{"compound": "Cu4Hf3O8", "space_group": "R-3m, No. 166", "method": "HSE06", "theoretical band gap Eg [eV]": 3.23}
{"compound": "Cd3Te2S", "space_group": "P3m1, No. 156", "method": "r2SCAN", "bulk modulus B [GPa]": 45}